First-principles data

Task: estimate the r2SCAN result for intermetallic La2AuIn (space group Fm-3m).
Answer: density ρ 8.35 g/cm^3, cohesive energy (E_coh) 4.09 eV per atom and density of states at the Fermi level 0.647 per eV per atom

Task: estimate the r2SCAN result for Sr2SiP4 (space group I-42d).
Answer: density ρ 3.24 g/cm^3, decomposition energy (negative if stable) 2 meV/atom and cohesive energy (E_coh) 4.02 eV per atom

Q: What does r2SCAN+rVV10 give for ArFeF4 (space group P2_1/c)?
A: The density ρ is 2.89 g/cm^3, the decomposition energy (negative if stable) is 12 meV/atom and the cohesive energy (E_coh) is 3.27 eV per atom.

Task: estimate the PBE result for intermetallic V2Pt (space group Pnma) (treated as non-magnetic).
Answer: density ρ 11.43 g/cm^3, cohesive energy (E_coh) 5.71 eV per atom and density of states at the Fermi level 1.72 per eV per atom

Task: estimate the r2SCAN result for the potassium beryllium hydride K2Be5H12 (space group Cm).
Answer: density ρ 1.09 g/cm^3, decomposition energy (negative if stable) 23 meV/atom and cohesive energy (E_coh) 2.74 eV per atom

Q: What does r2SCAN+D4 give for α-WCl6?
A: The density ρ is 3.62 g/cm^3 and the decomposition energy (negative if stable) is -138 meV/atom.
Measurements on WCl6 (R-3) find a density of 3.52 g/cm³ (288 to 298 K).

Q: What does r2SCAN+U give for Rb2MnVCl6 (space group Fm-3m)?
A: The density ρ is 3.18 g/cm^3 and the decomposition energy (negative if stable) is 21 meV/atom.

Q: What does r2SCAN give for the sodium vanadium oxide Na3VO4 (space group P-43m)?
A: The density ρ is 2.61 g/cm^3, the decomposition energy (negative if stable) is 42 meV/atom and the cohesive energy (E_coh) is 4.71 eV per atom.
Measurements on Na3VO4 (cubic) find a density of 2.722 g/cm³.

Task: estimate the r2SCAN+rVV10 result for the sodium sulfide Na2S (space group P6_3/mmc).
Answer: density ρ 2.19 g/cm^3, decomposition energy (negative if stable) 86 meV/atom and cohesive energy (E_coh) 2.97 eV per atom
Experiment gives Na2S (Fm-3m) a density of 1.856 g/cm³ (293 K) and a cohesive energy of 2.94 eV per atom (heats of formation).

Task: estimate the r2SCAN result for PdGa2S4 (space group I4/m).
Answer: density ρ 4.19 g/cm^3, decomposition energy (negative if stable) 21 meV/atom and cohesive energy (E_coh) 3.78 eV per atom

Task: estimate the r2SCAN result for the sodium mercury oxide Na2Hg3O4 (space group C2/m).
Answer: density ρ 7.81 g/cm^3, decomposition energy (negative if stable) 44 meV/atom and cohesive energy (E_coh) 2.46 eV per atom

Task: estimate the r2SCAN result for the neodymium cobalt germanide NdCo2Ge2 (space group I4/mmm).
Answer: density ρ 8.13 g/cm^3, decomposition energy (negative if stable) -36 meV/atom and density of states at the Fermi level 0.54 per eV per atom